Task: estimate the rVV10 result for a sheet of trigonal Cl6Li2Te [P-31m] (1-layer).
Answer: ionization energy 7.65 eV

Task: estimate the HISS result for a sheet of monoclinic Mo3S2SeTe3 [Cm] (2 ML) (remark: doubtful).
Answer: ionization energy 5.96 eV

Task: estimate the HSEsol result for a (0001)-oriented rhombohedral tin sesquiselenide surface [R-3c] (13.0 Å slab) (remark: doubtful: this k-mesh is coarse for a metal).
Answer: ionization energy 5.23 eV

Task: estimate the HSE result for a (11-20)-oriented rhombohedral cadmium metastannate surface [R3c] (8.3 Å slab).
Answer: ionization energy 7.45 eV

Q: What does N12-SX give for the (100) surface of MgHg4STe4 [I-4m2] (6.8 Å film)?
A: The ionization energy is 5.23 eV.

Q: What does LDA give for a (010)-oriented monoclinic Pb5SSe3Te surface [Cm] (4.3 Å slab)?
A: The ionization energy is 5.00 eV.

Task: estimate the GGA-PBEsol result for the (11-20) surface of Pb4CdSTe4 [R-3m] (6.6 Å film).
Answer: ionization energy 4.59 eV

Q: What does HISS+SOC give for a (100)-oriented tetragonal Cl4Cs2O2Ru surface [I4/mmm] (14.5 Å slab)?
A: The ionization energy is 8.30 eV.

Task: estimate the HISS result for the (110) surface of AcSCl [F-43m] (22.1 Å film).
Answer: ionization energy 5.95 eV

Q: What does HISS give for a (11-20)-oriented trigonal AlGe2MgY surface [P3m1] (8.5 Å slab)?
A: The ionization energy is 4.09 eV.

Task: estimate the r²SCAN result for a (101)-oriented tetragonal Al2BaTe4 surface [P4/nbm] (5.2 Å slab).
Answer: ionization energy 5.30 eV

Q: What does HSE give for a (110)-oriented monoclinic CsHSe surface [P21/m] (10.8 Å slab)?
A: The ionization energy is 4.87 eV.

Task: estimate the LDA result for a (11-20)-oriented trigonal As2K3Na2Rb surface [P3m1] (5.3 Å slab).
Answer: ionization energy 2.55 eV

Q: What does HSE give for a (100) film of SrZnAsF (about 8 Å thick, with Bi for the outermost As)?
A: The ionization energy is 3.07 eV.

Q: What does HSE give for a neutral missing tin atom in a sheet of Cl6Cu2Sn (simulation box of 36 atoms)?
A: The ionization energy is 6.21 eV.

Q: What does rVV10 give for a sheet of monoclinic HfPt3S8 [C2/m] (1-layer)?
A: The ionization energy is 6.38 eV.

Q: What does GGA-PBEsol give for a (11-20)-oriented rhombohedral ordered Cd0.25Zn0.75S surface [R3m] (7.7 Å slab)?
A: The ionization energy is 6.11 eV.

Task: estimate the r²SCAN result for a (100)-oriented orthorhombic Br3ClMgRb2 surface [Immm] (7.5 Å slab).
Answer: ionization energy 5.71 eV

Q: What does GGA-PBEsol give for a (110)-oriented orthorhombic copper germanium sulphide surface [Cmc21] (11.1 Å slab)?
A: The ionization energy is 5.17 eV.

Task: estimate the HSE result for a (100)-oriented orthorhombic ordered La2S0.5Se2.5 surface [Immm] (4.3 Å slab).
Answer: ionization energy 5.96 eV

Task: estimate the GGA-PBEsol result for a (100)-oriented orthorhombic B2NP surface [Pmn21] (12.9 Å slab).
Answer: ionization energy 5.06 eV

Task: estimate the HSE result for a sheet of CoCl3 [P-31m] (2 layers).
Answer: ionization energy 8.29 eV

Q: What does r²SCAN give for a sheet of rhombohedral uranyl difluoride [R-3m] (1-layer)?
A: The ionization energy is 9.22 eV.

Q: What does HSE give for the (100) surface of CdHg2Zn2Te5 [I-4m2] (8.9 Å film)?
A: The ionization energy is 5.48 eV.

Task: estimate the GGA-PBEsol result for a (010)-oriented monoclinic ordered Hg0.5Zn0.5Se surface [Cm] (4.1 Å slab).
Answer: ionization energy 5.53 eV

Task: estimate the rMS-RPBEl result for a sheet of orthorhombic SSeW [Pnma] (3 ML).
Answer: ionization energy 4.94 eV

Q: What does GGA-PBEsol give for the (11-20) surface of TlAsF6 [R-3] (7.6 Å film)?
A: The ionization energy is 8.95 eV.

Q: What does GGA-PBEsol give for a (11-20)-oriented rhombohedral BiKSe2 surface [R3m] (8.4 Å slab)?
A: The ionization energy is 4.53 eV.

Task: estimate the LDA result for a sheet of monoclinic Pt2SSe2Te [P21] (4 ML) (remark: doubtful).
Answer: ionization energy 5.82 eV

Q: What does r²SCAN give for a (11-20)-oriented rhombohedral Al2Ga3P2Sb3 surface [R3m] (4.1 Å slab)?
A: The ionization energy is 5.48 eV.

Q: What does r2SCAN+D3(BJ)-ATM give for the (11-20) surface of Na2Li2SrP2 [R-3m] (6.6 Å film)?
A: The ionization energy is 3.58 eV.

Q: What does r2SCAN+D4 give for a (010)-oriented monoclinic ordered ZnSe0.5Te0.5 surface [Cm] (8.3 Å slab)?
A: The ionization energy is 5.71 eV.